Computed values

ordered Ag3In0.25Al0.75 in P4/mmm, neutral N_{i}, 32-atom cell, chemical potentials of the pure elements by DFT-r2SCAN => energy of formation 0.98 eV